{"formula": "InBr3", "sg": "C2/m", "case": "free-standing 2D crystal, 2 layers", "xc": "r²SCAN", "calculated direct band gap [eV]": 3.486}
{"formula": "Mg15Si", "sg": "P-6m2", "case": "neutral magnesium vacancy (site 5 of 5), 48-atom cell", "xc": "LDA", "density of states within about 0.4 eV of the Fermi energy [states/eV per atom]": 0.363}
{"formula": "SiGe", "sg": "P-6m2", "xc": "PBEsol", "calculated electronic gap between occupied and empty levels [eV]": 0.171}
{"formula": "In3Cu8Hf", "sg": "Cm", "case": "silver-on-indium substitution (next to 12 Cu, 3 Hf and 1 In), 1 in 9", "xc": "HSE06", "density of states within about 0.4 eV of the Fermi energy [states/eV per atom]": 0.177}
{"formula": "Al12Ru (001)", "sg": "Im-3", "case": "3.7 Å film", "xc": "r²SCAN+rVV10", "surface energy γ [J m⁻²]": 1.35}
{"formula": "Mg14YSn", "sg": "P-6m2", "case": "neutral Y-on-Mg antisite (next to 10 Mg and 2 Y), 32-atom cell", "xc": "optB88-vdW", "density of states within about 0.4 eV of the Fermi energy [states/eV per atom]": 0.570}
{"formula": "PdCoY4 (001)", "sg": "C2/c", "case": "10.2 Å film", "xc": "LDA", "calculated band gap [eV]": 0.00}
{"formula": "B6N3P2As", "sg": "P3m1", "xc": "HSE06", "density of states within about 0.4 eV of the Fermi energy [states/eV per atom]": 0.012}
{"formula": "Ti6CuNi", "sg": "P4/mmm", "xc": "r²SCAN+rVV10", "density of states within about 0.4 eV of the Fermi energy [states/eV per atom]": 1.084, "enthalpy of mixing ΔH_mix from the P4/mmm end members Ti3Cu and Ti3Ni [meV atom⁻¹]": 11.59}
{"formula": "HgCdCs4Te4", "sg": "I222", "xc": "HSE06", "enthalpy of mixing ΔH_mix from the Ibam end members Cs2CdTe2 and Cs2HgTe2 [meV atom⁻¹]": 0.590}
{"formula": "Pt3Co3Re2MnV3", "sg": "P-1", "xc": "PBEsol+DMFT", "largest persistent d-electron local moment in the paramagnet [Bohr magnetons]": 3.038, "largest instantaneous d-electron local moment [Bohr magnetons]": 3.334}
{"formula": "In4SSeTe4", "sg": "Cm", "xc": "r²SCAN+D3(BJ)", "E_form [eV atom⁻¹]": -0.46}
{"formula": "Bi5Sb3O14", "sg": "P-1", "xc": "TPSS", "remark": "doubtful", "mh* (harmonic average over directions) [m0]": 2.138}
{"formula": "M-type TaGdO4", "case": "ruthenium-on-tantalum substitution, 1 in 4", "xc": "PBEsol", "length of lattice vector a [Å]": 6.909, "b [Å]": 10.97, "c lattice constant [Å]": 5.045, "average distance from the impurity site to the 4 nearest atoms [Å]": 1.905, "volume change per atom [%]": -0.522}
{"formula": "RuTaP", "sg": "Pnma", "case": "neutral antisite phosphorus on the ruthenium sublattice, 24-atom cell, from the pure elements", "xc": "r²SCAN", "formation energy [eV]": 3.46}
{"formula": "AlMo (110)", "sg": "Fd-3m", "case": "8.7 Å film", "xc": "PBEsol", "calculated band gap [eV]": 0.00}
{"formula": "Sr2IrAuIn4", "sg": "Amm2", "case": "(010) surface, 4.5 Å film", "xc": "HSE06", "remark": "doubtful", "density of states within about 0.2 eV of the Fermi energy [states/eV per atom]": 0.425}
{"formula": "CuPd3Pt2 (101)", "sg": "P4/mmm", "case": "10.7 Å film", "xc": "HSE12s", "calculated band gap [eV]": 0.00}
{"formula": "AlNb2C MAX phase", "sg": "P6_3/mmc", "case": "chromium-on-aluminum substitution, 1 in 8", "xc": "r²SCAN", "density of states within about 0.4 eV of the Fermi energy [states/eV per atom]": 0.387, "spin polarization near the Fermi level [%]": 5.36, "M_tot per cell [Bohr magnetons]": 3.101, "maximum spin magnetic moment on a single atom [Bohr magnetons]": 3.603}
{"formula": "PtMnSe2S2", "sg": "P2/m", "xc": "rev-vdW-DF2", "remark": "not the ground state", "shear modulus (VRH average) [GPa]": 28.46, "Young's modulus (Voigt–Reuss–Hill average) [GPa]": 71.67, "highest Gamma-point phonon wavenumber of the calculated cell [cm^-1]": 312.3, "maximum spin magnetic moment on a single atom [Bohr magnetons]": 2.799, "Hill-averaged Poisson ratio": 0.259}
{"formula": "HgMgTe2", "sg": "Pmn2_1", "xc": "PBEsol", "bulk elastic modulus [GPa]": 39}
{"formula": "NiPt2Ta (100)", "sg": "Pmmn", "case": "6.6 Å film", "xc": "SG4", "density of states within about 0.2 eV of the Fermi energy [states/eV per atom]": 0.488}
{"formula": "ZnNi5Sc4", "sg": "P4/mmm", "case": "neutral carbon in an interstitial position, 40-atom cell", "xc": "HSE12s", "remark": "doubtful: the cells may differ in a second way, such as a distortion that only some of them made, so their differences needn't come from the stated change", "density of states within about 0.4 eV of the Fermi energy [states/eV per atom]": 0.396}
{"formula": "MnP4", "sg": "Cc", "case": "Sn substituting for P (site 8 of 8), 1 in 32", "xc": "PET-OMat-S (machine-learned potential)", "ΔE_sub [eV]": 2.04}
{"formula": "Ba2Ag3GaAl4", "sg": "P-4m2", "xc": "r²SCAN+SOC", "density of states within about 0.4 eV of the Fermi energy [states/eV per atom]": 0.531}
{"formula": "La8Ge5Sb", "sg": "I-4", "case": "neutral La vacancy (3-fold site), 28-atom cell", "xc": "r²SCAN", "mean outward relaxation of the nearest neighbours around the defect [Å]": 0.245, "maximum displacement of a host atom from its unrelaxed position [Å]": 0.511}
{"formula": "Cd2Dy (11-20)", "sg": "P6/mmm", "case": "4.9 Å film", "xc": "BEEF-vdW", "remark": "doubtful", "density of states within about 0.2 eV of the Fermi energy [states/eV per atom]": 2.753}
{"formula": "Cs2MnSnTe4", "sg": "P-1", "case": "Cu substituting for Mn, 1 in 4", "xc": "r²SCAN+rVV10", "calculated widest gap in the density of states around EF [eV]": 0.752, "calculated electronic gap between occupied and empty levels [eV]": 0.240}
{"formula": "Bi4ScSbTe9", "sg": "Cm", "case": "lead-on-bismuth substitution (site 3 of 4), 1 in 12", "xc": "LDA", "calculated widest gap in the density of states around EF [eV]": 0.624, "calculated electronic gap between occupied and empty levels [eV]": 0.000}
{"formula": "Ta2V6Pd", "sg": "Immm", "xc": "r²SCAN", "E_form [eV atom⁻¹]": -0.08}
{"formula": "γ-Ge3N4", "case": "sodium-on-germanium substitution (6-fold site), 1 in 12", "xc": "r²SCAN", "length of lattice vector a [Å]": 8.278, "average distance from the impurity site to the 6 nearest atoms [Å]": 2.205, "volume change per atom [%]": 2.279}
{"formula": "Y4C5", "sg": "Pbam", "case": "Zr substituting for Y (5-fold site), 1 in 16", "xc": "HSE06", "remark": "doubtful: the cells may differ in a second way, such as a distortion that only some of them made, so their differences needn't come from the stated change", "density of states within about 0.4 eV of the Fermi energy [states/eV per atom]": 0.220}